Relaxed structures from a DFT study of P on Si's site at the Si core of the Frank partial of vacancy type in SiC (P63mc)

They can include metastable forms and reference structures, such as a clean host or a free molecule. Learned potentials proposed many of the starting structures, and made any amorphous part.

The defect in the dipole's cell (C360PSi359, charge -1), relaxed in r2SCAN:
720
Lattice="15.9459 -19.0004 0.0069 16.0182 19.0004 0.1043 0 0 12.3107" pbc="T T T"
C 21.252 -8.996 0.05
C 14.196 -6.488 0.045
Si 24.798 -8.039 0.065
C 19.48 -6.547 0.062
Si 15.981 -5.929 0.059
Si 21.234 -5.866 0.066
C 16.03 -4.059 0.088
C 21.252 -4 0.081
C 10.709 -3.708 0.061
Si 17.794 -3.435 0.088
Si 12.549 -3.336 0.091
C 17.871 -1.565 0.111
C 23.185 -1.418 0.115
Si 16.131 -0.932 0.128
Si 21.345 -0.892 0.114
C 16.111 0.931 0.147
C 21.231 0.919 0.143
Si 19.517 1.547 0.132
C 8.986 2.865 0.114
C 14.289 3.412 0.142
C 19.487 3.42 0.114
Si 10.732 3.747 0.143
Si 21.253 3.973 0.104
Si 16.031 4.057 0.125
C 10.688 5.607 0.108
Si 7.118 5.747 0.064
C 21.277 5.842 0.091
C 16.009 5.932 0.106
Si 12.458 6.377 0.108
Si 17.773 6.568 0.097
C 7.128 7.655 0.063
C 12.468 8.257 0.091
C 17.768 8.463 0.083
Si 10.66 8.685 0.084
Si 15.993 9.078 0.085
C 10.662 10.568 0.069
C 12.69 -1.51 0.166
Si 10.979 -0.869 0.221
Si 14.382 1.551 0.178
C 11.039 0.919 0.277
Si 9.22 1.023 0.389
Si 6.354 0.229 1.224
C 7.998 -3.32 1.407
Si 4.457 -2.307 1.425
C 4.493 -0.358 1.354
Si 0.79 0.323 1.448
C 16.785 -16.754 1.486
C 18.619 -14.201 1.525
C 13.231 -14.047 1.518
Si 15.028 -13.494 1.524
Si 20.406 -13.519 1.549
C 15.042 -11.573 1.547
C 9.733 -11.102 1.527
Si 13.285 -10.825 1.542
C 7.945 -8.39 1.506
Si 11.513 -8.149 1.541
C 6.165 -5.677 1.48
Si 7.97 -5.227 1.465
C 2.629 -2.903 1.457
C 6.349 2.285 1.48
Si 2.664 2.877 1.478
C 20.402 -11.588 1.574
Si 18.608 -10.997 1.562
C 18.598 -9.097 1.578
C 13.266 -8.931 1.556
C 23.925 -8.745 1.603
Si 16.829 -8.457 1.574
Si 22.118 -8.305 1.594
C 16.844 -6.568 1.595
C 22.117 -6.436 1.604
C 11.519 -6.266 1.556
Si 18.609 -5.936 1.603
Si 13.339 -5.832 1.586
Si 23.864 -5.716 1.605
C 18.645 -4.065 1.623
C 13.397 -3.983 1.625
C 23.843 -3.892 1.608
Si 15.182 -3.416 1.631
Si 20.393 -3.402 1.622
Si 9.817 -3.012 1.603
Si 25.473 -2.984 1.606
C 29.109 -2.931 1.596
C 20.486 -1.547 1.639
P 24.227 -1.112 1.599
C 30.9 -0.306 1.578
C 25.229 0.4 1.567
Si 27.181 0.499 1.587
C 27.353 2.495 1.603
Si 29.178 3.011 1.604
Si 8.037 3.308 1.628
C 22.093 3.353 1.643
Si 23.88 3.782 1.612
C 8.029 5.219 1.615
C 23.936 5.638 1.615
C 18.64 5.93 1.638
Si 25.755 5.994 1.622
Si 9.777 6.099 1.64
Si 15.127 6.537 1.643
Si 20.42 6.498 1.63
C 9.797 7.984 1.625
Si 7.982 8.376 1.605
C 15.122 8.425 1.627
C 20.418 8.386 1.619
Si 23.995 8.715 1.618
Si 13.329 8.945 1.627
Si 18.658 9.073 1.62
C 13.317 10.846 1.611
C 18.642 10.974 1.607
Si 11.509 11.306 1.607
Si 22.203 11.41 1.605
Si 16.859 11.632 1.607
C 11.491 13.226 1.6
C 16.842 13.555 1.594
Si 13.218 14.096 1.597
Si 18.639 14.172 1.585
Si 14.974 16.757 1.58
C 15.275 -1.553 1.668
Si 13.549 -0.914 1.701
Si 18.725 -0.93 1.65
C 13.56 0.928 1.73
C 18.669 0.928 1.67
Si 22.176 1.49 1.686
Si 16.945 1.562 1.682
C 11.676 3.323 1.693
C 16.89 3.44 1.665
Si 13.408 3.991 1.678
Si 18.643 4.051 1.653
C 13.37 5.843 1.65
C 9.949 -1.18 1.79
Si 11.824 1.508 1.79
C 8.762 -0.07 2.038
C 7.282 -0.562 2.607
Si 7.18 -2.513 2.901
Si 3.566 0.304 2.928
C 14.044 -16.695 3.033
Si 15.873 -16.1 3.031
Si 8.847 -7.854 3.045
C 8.833 -5.952 3.022
Si 5.313 -4.95 3.012
C 5.346 -3.005 2.974
C 1.722 -0.325 2.974
C 3.588 2.237 3.007
Si 5.404 2.907 3.029
C 15.916 -14.174 3.058
Si 17.713 -13.557 3.068
Si 12.381 -13.302 3.061
C 17.719 -11.637 3.095
C 12.386 -11.385 3.077
Si 15.942 -10.971 3.09
Si 21.265 -10.885 3.121
Si 10.637 -10.574 3.068
C 15.936 -9.074 3.107
C 21.252 -8.996 3.128
C 10.601 -8.679 3.074
Si 14.178 -8.366 3.101
Si 19.473 -8.434 3.123
Si 24.798 -8.038 3.145
C 14.196 -6.488 3.122
C 19.481 -6.547 3.14
C 24.797 -6.166 3.145
Si 15.981 -5.929 3.137
Si 21.234 -5.865 3.145
Si 10.661 -5.573 3.094
Si 26.514 -5.255 3.144
C 10.709 -3.708 3.138
Si 22.989 -3.327 3.149
C 26.473 -3.302 3.136
Si 28.163 -2.315 3.134
C 23.188 -1.418 3.099
C 28.077 -0.275 3.126
Si 29.965 0.354 3.122
Si 24.412 1.262 3.129
C 24.709 3.09 3.139
Si 26.539 3.312 3.148
C 5.384 4.871 3.08
Si 7.118 5.747 3.142
C 7.128 7.655 3.141
C 10.662 10.568 3.146
C 21.304 10.843 3.145
C 15.974 10.982 3.149
Si 14.175 11.556 3.148
Si 19.54 11.583 3.143
C 14.147 13.497 3.137
C 19.529 13.505 3.126
Si 15.929 14.189 3.131
C 15.904 16.117 3.118
Si 17.728 16.75 3.1
C 16.03 -4.059 3.165
C 21.252 -3.999 3.156
Si 17.794 -3.435 3.166
Si 12.549 -3.336 3.168
C 17.871 -1.565 3.189
C 12.69 -1.51 3.244
Si 16.131 -0.933 3.207
Si 21.346 -0.891 3.166
C 16.112 0.931 3.227
C 21.234 0.919 3.215
Si 19.52 1.546 3.208
C 8.986 2.865 3.192
C 14.289 3.412 3.22
C 19.488 3.419 3.192
Si 10.732 3.747 3.221
Si 21.254 3.971 3.183
Si 16.031 4.057 3.204
C 26.606 5.243 3.158
C 10.688 5.607 3.186
C 21.278 5.842 3.17
C 16.009 5.932 3.184
Si 23.078 6.317 3.156
Si 12.458 6.377 3.186
Si 17.773 6.568 3.176
C 23.078 8.198 3.156
C 12.468 8.257 3.169
C 17.768 8.463 3.161
Si 10.66 8.685 3.162
Si 21.323 8.948 3.156
Si 15.993 9.078 3.163
Si 10.979 -0.869 3.299
Si 14.382 1.551 3.257
C 11.039 0.919 3.355
Si 9.22 1.023 3.466
Si 6.354 0.229 4.301
C 4.493 -0.358 4.431
Si 7.97 -5.227 4.542
C 7.998 -3.319 4.484
C 2.628 -2.903 4.535
Si 4.457 -2.307 4.503
Si 0.79 0.323 4.526
C 16.785 -16.753 4.563
C 18.62 -14.2 4.603
C 13.239 -14.036 4.596
Si 15.033 -13.489 4.602
Si 20.407 -13.519 4.627
C 15.045 -11.569 4.625
C 9.733 -11.101 4.605
Si 18.608 -10.997 4.64
Si 13.287 -10.823 4.619
C 13.267 -8.93 4.633
C 7.945 -8.39 4.584
Si 11.514 -8.149 4.619
C 11.52 -6.265 4.633
C 6.165 -5.677 4.558
C 25.3 0.469 4.645
C 6.349 2.285 4.558
Si 2.664 2.877 4.556
C 20.403 -11.588 4.651
C 18.599 -9.097 4.656
C 23.924 -8.745 4.681
Si 16.829 -8.457 4.652
Si 22.118 -8.304 4.672
C 16.844 -6.567 4.673
C 22.117 -6.437 4.682
Si 18.61 -5.935 4.681
Si 13.339 -5.832 4.663
Si 23.863 -5.705 4.685
C 18.647 -4.064 4.7
C 13.398 -3.983 4.703
C 23.84 -3.885 4.686
Si 15.183 -3.417 4.709
Si 20.398 -3.401 4.7
Si 9.817 -3.012 4.681
Si 25.485 -2.953 4.692
C 29.108 -2.931 4.672
C 15.276 -1.553 4.747
C 20.502 -1.546 4.708
Si 24.241 -1.061 4.685
Si 18.736 -0.931 4.725
C 30.901 -0.306 4.655
Si 27.196 0.531 4.666
C 18.675 0.928 4.748
C 27.377 2.522 4.682
Si 29.189 3.025 4.682
Si 8.037 3.308 4.706
C 22.098 3.348 4.719
C 16.891 3.439 4.743
Si 23.884 3.784 4.689
Si 18.644 4.051 4.731
C 8.029 5.219 4.693
C 23.937 5.64 4.692
C 13.37 5.843 4.728
C 18.641 5.93 4.715
Si 25.757 5.996 4.699
Si 9.777 6.099 4.718
Si 15.126 6.537 4.721
Si 20.421 6.497 4.708
C 9.797 7.984 4.703
Si 7.982 8.376 4.683
C 15.122 8.425 4.705
C 20.418 8.385 4.696
Si 23.995 8.716 4.695
Si 13.329 8.945 4.705
Si 18.658 9.073 4.697
C 13.317 10.847 4.689
C 18.642 10.974 4.685
Si 11.509 11.308 4.683
Si 22.203 11.41 4.682
Si 16.859 11.632 4.685
C 11.491 13.229 4.674
C 16.841 13.555 4.672
Si 13.218 14.096 4.674
Si 18.639 14.172 4.662
Si 14.973 16.757 4.657
Si 13.549 -0.914 4.779
C 13.561 0.927 4.808
Si 22.195 1.481 4.757
Si 16.949 1.561 4.76
C 11.676 3.323 4.771
Si 13.408 3.991 4.756
C 9.949 -1.18 4.868
Si 11.824 1.507 4.868
C 8.762 -0.07 5.116
C 7.282 -0.562 5.685
Si 7.18 -2.513 5.979
Si 3.565 0.304 6.006
C 14.048 -16.691 6.112
Si 15.875 -16.099 6.11
C 15.918 -14.172 6.136
Si 17.714 -13.556 6.146
Si 12.385 -13.297 6.138
Si 10.638 -10.572 6.146
Si 8.847 -7.853 6.123
C 8.833 -5.952 6.099
Si 5.313 -4.95 6.09
C 5.346 -3.005 6.051
C 1.721 -0.325 6.052
C 3.588 2.237 6.085
Si 5.404 2.907 6.106
C 17.719 -11.637 6.173
C 12.388 -11.381 6.155
Si 15.943 -10.969 6.168
Si 21.265 -10.884 6.199
C 15.936 -9.073 6.185
C 21.252 -8.996 6.205
C 10.601 -8.678 6.152
Si 14.178 -8.366 6.178
Si 19.473 -8.434 6.2
Si 24.798 -8.035 6.222
C 14.196 -6.487 6.2
C 19.48 -6.547 6.217
C 24.799 -6.164 6.221
Si 15.982 -5.929 6.214
Si 21.234 -5.863 6.223
Si 10.661 -5.573 6.171
Si 26.518 -5.252 6.224
C 16.031 -4.059 6.242
C 21.251 -4 6.235
C 10.709 -3.708 6.216
Si 17.796 -3.435 6.243
Si 12.549 -3.336 6.246
Si 22.987 -3.306 6.227
C 26.49 -3.326 6.222
Si 28.161 -2.319 6.214
C 23.152 -1.42 6.213
C 28.084 -0.269 6.202
Si 29.966 0.355 6.2
Si 24.463 1.265 6.177
C 24.715 3.102 6.221
Si 26.546 3.322 6.225
C 5.384 4.872 6.158
C 26.61 5.251 6.237
Si 7.118 5.747 6.219
C 21.279 5.84 6.246
Si 23.079 6.318 6.234
C 7.128 7.655 6.219
C 23.078 8.199 6.233
C 12.468 8.257 6.247
C 17.768 8.462 6.239
Si 10.66 8.686 6.239
Si 21.323 8.948 6.233
Si 15.993 9.078 6.24
C 10.663 10.569 6.223
C 21.304 10.843 6.223
C 15.974 10.982 6.227
Si 14.175 11.556 6.226
Si 19.539 11.583 6.221
C 14.146 13.497 6.214
C 19.528 13.505 6.204
Si 15.929 14.189 6.209
C 15.904 16.117 6.195
Si 17.728 16.751 6.178
C 17.876 -1.565 6.264
C 12.69 -1.51 6.322
Si 16.135 -0.933 6.283
Si 21.353 -0.896 6.255
C 16.114 0.931 6.304
C 21.247 0.919 6.293
Si 19.529 1.545 6.286
Si 14.384 1.551 6.334
C 8.986 2.865 6.27
C 14.29 3.411 6.298
C 19.489 3.419 6.269
Si 10.732 3.747 6.299
Si 21.257 3.968 6.259
Si 16.032 4.056 6.281
C 10.688 5.607 6.264
C 16.009 5.931 6.261
Si 12.458 6.377 6.264
Si 17.774 6.568 6.253
Si 10.98 -0.869 6.376
C 11.039 0.919 6.433
Si 9.22 1.023 6.544
Si 6.353 0.229 7.379
C 4.492 -0.358 7.509
C 16.787 -16.753 7.642
C 6.165 -5.677 7.636
Si 7.97 -5.227 7.62
C 7.998 -3.319 7.562
C 2.628 -2.903 7.612
Si 4.456 -2.307 7.581
Si 0.79 0.323 7.604
C 6.348 2.285 7.636
Si 2.664 2.877 7.634
C 18.62 -14.2 7.681
C 13.24 -14.035 7.673
Si 15.034 -13.488 7.679
Si 20.407 -13.518 7.704
C 15.046 -11.568 7.702
C 20.403 -11.588 7.729
C 9.734 -11.099 7.682
Si 18.608 -10.996 7.718
Si 13.288 -10.822 7.697
C 18.599 -9.096 7.734
C 13.267 -8.929 7.711
Si 16.829 -8.456 7.73
C 7.945 -8.39 7.662
Si 22.118 -8.304 7.749
Si 11.514 -8.148 7.697
C 11.52 -6.265 7.711
Si 13.339 -5.832 7.741
C 30.902 -0.305 7.734
C 25.302 0.464 7.716
Si 27.197 0.53 7.739
C 16.841 13.555 7.749
Si 18.639 14.172 7.74
Si 14.973 16.758 7.736
C 23.925 -8.745 7.758
C 16.844 -6.567 7.751
C 22.117 -6.437 7.759
Si 18.609 -5.935 7.758
Si 23.863 -5.703 7.76
C 18.646 -4.064 7.778
C 13.398 -3.982 7.781
C 23.841 -3.886 7.763
Si 15.184 -3.417 7.786
Si 20.396 -3.4 7.777
Si 9.817 -3.012 7.758
Si 25.486 -2.953 7.762
C 29.111 -2.931 7.752
C 15.278 -1.553 7.824
C 20.491 -1.545 7.794
Si 24.225 -1.065 7.754
Si 18.734 -0.931 7.805
C 18.677 0.928 7.825
Si 22.197 1.484 7.846
Si 16.951 1.562 7.837
C 27.378 2.524 7.759
Si 29.19 3.027 7.759
Si 8.037 3.308 7.783
C 11.676 3.323 7.848
C 22.1 3.349 7.798
C 16.891 3.44 7.82
Si 23.886 3.788 7.766
Si 13.408 3.991 7.834
Si 18.644 4.05 7.807
C 8.029 5.219 7.77
C 23.938 5.643 7.77
C 13.37 5.843 7.806
C 18.641 5.93 7.793
Si 25.757 5.999 7.777
Si 9.777 6.1 7.795
Si 15.127 6.537 7.798
Si 20.421 6.497 7.784
C 9.798 7.985 7.781
Si 7.983 8.377 7.76
C 15.122 8.424 7.782
C 20.419 8.385 7.774
Si 23.995 8.716 7.773
Si 13.33 8.945 7.782
Si 18.658 9.072 7.775
C 13.318 10.845 7.767
C 18.642 10.974 7.762
Si 11.51 11.306 7.762
Si 22.203 11.41 7.76
Si 16.859 11.632 7.763
C 11.494 13.221 7.755
Si 13.217 14.095 7.753
C 9.949 -1.18 7.945
Si 13.551 -0.914 7.857
C 13.561 0.927 7.885
Si 11.824 1.507 7.945
C 8.762 -0.07 8.193
C 7.282 -0.562 8.763
C 5.346 -3.005 9.129
Si 7.18 -2.513 9.056
C 1.721 -0.325 9.13
Si 3.565 0.304 9.084
C 14.048 -16.691 9.189
Si 15.874 -16.099 9.187
C 15.917 -14.172 9.214
Si 17.714 -13.557 9.224
Si 12.384 -13.298 9.215
C 12.388 -11.382 9.233
Si 15.943 -10.969 9.246
Si 10.638 -10.573 9.224
C 10.601 -8.678 9.23
Si 8.847 -7.853 9.2
C 8.833 -5.952 9.177
Si 10.661 -5.573 9.249
Si 5.313 -4.95 9.168
Si 24.46 1.266 9.227
C 3.588 2.237 9.163
Si 5.404 2.907 9.184
C 5.384 4.872 9.236
C 17.719 -11.637 9.25
Si 21.265 -10.885 9.276
C 15.936 -9.073 9.263
C 21.252 -8.996 9.283
Si 14.178 -8.366 9.257
Si 19.473 -8.434 9.278
Si 24.798 -8.035 9.299
C 14.196 -6.488 9.278
C 19.48 -6.547 9.295
C 24.799 -6.164 9.299
Si 15.982 -5.929 9.292
Si 21.234 -5.863 9.298
Si 26.518 -5.253 9.299
C 16.031 -4.059 9.321
C 21.251 -4 9.312
C 10.709 -3.708 9.294
Si 17.796 -3.435 9.321
Si 12.549 -3.336 9.323
Si 22.987 -3.307 9.301
C 26.49 -3.327 9.299
Si 28.16 -2.319 9.29
C 17.876 -1.565 9.346
C 23.151 -1.419 9.311
Si 21.352 -0.897 9.335
C 28.081 -0.269 9.28
Si 29.964 0.355 9.277
C 8.986 2.865 9.347
C 24.712 3.101 9.298
Si 26.545 3.321 9.301
C 19.489 3.42 9.347
Si 21.256 3.969 9.336
C 26.609 5.25 9.314
C 10.688 5.607 9.341
Si 7.118 5.747 9.297
C 21.279 5.841 9.324
C 16.009 5.931 9.339
Si 23.079 6.317 9.312
Si 12.458 6.377 9.341
Si 17.774 6.568 9.33
C 7.128 7.655 9.296
C 23.078 8.198 9.312
C 12.468 8.257 9.324
C 17.768 8.462 9.316
Si 10.66 8.686 9.318
Si 21.323 8.948 9.311
Si 15.993 9.078 9.318
C 10.663 10.569 9.302
C 21.304 10.843 9.301
C 15.974 10.982 9.304
Si 14.175 11.556 9.303
Si 19.539 11.583 9.298
C 14.146 13.497 9.293
C 19.528 13.505 9.282
Si 15.929 14.189 9.287
C 15.904 16.117 9.274
Si 17.728 16.75 9.256
C 12.69 -1.51 9.399
Si 16.135 -0.933 9.363
C 16.113 0.931 9.38
C 21.243 0.919 9.375
Si 19.526 1.546 9.364
Si 14.383 1.551 9.411
C 14.29 3.411 9.375
Si 10.732 3.747 9.376
Si 16.032 4.056 9.358
Si 10.98 -0.869 9.454
C 11.039 0.919 9.51
Si 9.22 1.023 9.622
Si 6.354 0.229 10.457
C 7.998 -3.32 10.64
C 4.493 -0.358 10.587
C 16.785 -16.754 10.72
C 7.945 -8.39 10.739
C 6.165 -5.677 10.713
Si 7.97 -5.227 10.698
C 2.628 -2.903 10.69
Si 4.457 -2.307 10.658
Si 0.79 0.323 10.682
C 6.349 2.285 10.713
Si 2.664 2.877 10.712
C 18.619 -14.201 10.759
C 13.238 -14.037 10.751
Si 15.032 -13.489 10.757
Si 20.407 -13.519 10.782
C 15.045 -11.57 10.78
C 20.402 -11.588 10.807
C 9.733 -11.102 10.76
Si 18.608 -10.997 10.796
Si 13.287 -10.824 10.775
C 18.599 -9.097 10.811
C 13.267 -8.93 10.789
C 23.924 -8.745 10.835
Si 16.829 -8.457 10.808
Si 22.118 -8.305 10.826
Si 11.514 -8.149 10.775
C 16.844 -6.568 10.829
C 22.117 -6.437 10.837
C 11.52 -6.265 10.789
Si 18.609 -5.935 10.836
Si 13.339 -5.832 10.819
Si 23.862 -5.706 10.836
C 23.84 -3.886 10.84
Si 9.817 -3.012 10.836
Si 25.485 -2.955 10.831
C 29.108 -2.931 10.831
Si 24.24 -1.064 10.824
C 30.9 -0.306 10.812
C 25.29 0.471 10.792
Si 27.191 0.532 10.814
C 27.375 2.521 10.836
Si 29.188 3.025 10.836
Si 23.882 3.781 10.844
C 8.029 5.219 10.848
C 23.937 5.638 10.849
Si 7.982 8.376 10.837
C 13.317 10.847 10.845
C 18.642 10.974 10.84
Si 11.509 11.307 10.841
Si 22.203 11.41 10.838
Si 16.859 11.632 10.84
C 11.491 13.229 10.836
C 16.841 13.555 10.827
Si 13.217 14.096 10.831
Si 18.639 14.172 10.818
Si 14.972 16.757 10.814
C 18.647 -4.064 10.856
C 13.398 -3.983 10.858
Si 15.183 -3.417 10.864
Si 20.397 -3.401 10.853
C 15.276 -1.553 10.901
C 20.502 -1.546 10.88
Si 13.549 -0.914 10.934
Si 18.735 -0.931 10.886
C 18.673 0.928 10.903
Si 22.179 1.485 10.929
Si 16.947 1.562 10.914
Si 8.037 3.308 10.861
C 11.676 3.323 10.926
C 22.095 3.35 10.877
C 16.891 3.44 10.898
Si 13.408 3.991 10.911
Si 18.643 4.051 10.885
C 13.37 5.843 10.883
C 18.641 5.93 10.871
Si 25.756 5.995 10.855
Si 9.777 6.099 10.873
Si 15.126 6.537 10.876
Si 20.42 6.497 10.862
C 9.797 7.984 10.858
C 15.122 8.425 10.86
C 20.418 8.386 10.851
Si 23.995 8.716 10.851
Si 13.329 8.945 10.86
Si 18.658 9.073 10.853
C 9.949 -1.18 11.023
C 13.561 0.928 10.962
Si 11.824 1.507 11.023
C 8.762 -0.07 11.271
C 7.282 -0.562 11.84
Si 7.18 -2.513 12.134
Si 5.313 -4.951 12.245
C 5.346 -3.005 12.207
C 1.721 -0.325 12.207
Si 3.566 0.304 12.161
C 3.588 2.237 12.241
C 14.043 -16.695 12.267
Si 15.872 -16.1 12.265
C 15.915 -14.174 12.291
Si 17.713 -13.557 12.301
Si 12.381 -13.303 12.293
C 17.718 -11.637 12.328
C 12.386 -11.386 12.31
Si 15.942 -10.971 12.324
Si 10.637 -10.574 12.302
C 15.936 -9.075 12.341
C 10.601 -8.679 12.308
Si 14.178 -8.367 12.334
Si 8.847 -7.854 12.278
C 8.833 -5.952 12.255
Si 10.661 -5.573 12.327
Si 24.411 1.261 12.297
Si 5.404 2.907 12.262
C 5.384 4.871 12.313
Si 17.728 16.75 12.333
Si 21.265 -10.885 12.354
Si 19.473 -8.434 12.356
C 24.797 -6.166 12.376
Si 26.514 -5.256 12.38
Si 22.987 -3.328 12.378
C 26.472 -3.304 12.385
Si 28.162 -2.315 12.369
C 28.072 -0.275 12.357
Si 29.963 0.354 12.355
C 24.706 3.086 12.381
Si 26.538 3.31 12.377
C 26.605 5.242 12.392
Si 23.078 6.317 12.39
C 23.078 8.198 12.389
Si 21.323 8.948 12.389
C 21.304 10.843 12.378
C 15.974 10.982 12.382
Si 14.175 11.556 12.381
Si 19.54 11.583 12.376
C 14.147 13.497 12.371
C 19.529 13.505 12.359
Si 15.929 14.189 12.365
C 15.904 16.117 12.351
